First-principles data

A Ga atom (neighbours O at 1.80, 1.86, 1.86 and 1.92 Å; nearest metal Ga at 2.72 Å; 2.75 Å from the defect) at an O vacancy (charge +2; the missing O was bonded to 2 Ga and 1 Zn; nearest metals Ga at 1.6 Å, Zn at 1.9 Å, Zn at 2.5 Å, Ga at 2.8 Å and Zn at 3.1 Å) in a-InGaZnO4 was studied in HSE06 ΔSCF on r²SCAN geometries (remark: not checked against measurements; a learned potential made the glass; includes a lasting rearrangement of the glass; without the cell's charged background, about 0.2 eV higher per unit of positive charge), where its Ga 2p chemical shift in binding energy, referenced to the average of all Ga sites in the defect-free film equals 0.27 eV.